{"formula": "Mg at the Σ7 symmetric tilt GB with (321) boundary plane and [-111] rotation axis in fcc Cu", "case": "A = 0.96 nm² per solute", "xc": "DFT (r2SCAN)", "remark": "not checked against measurements", "E_seg^FS (substitutional site in bulk Cu → as-cleaved surface site, negative = bound) [eV]": -0.68}